{"formula": "monoclinic NaPO₃ (sodium metaphosphate)", "sg": "P2₁/c, #14", "xc": "r2SCAN", "E_form [eV atom⁻¹]": -2.38, "experiment": "(NaPO3)3 (Pnma): formation enthalpy -873 kcal/mol (298 K)"}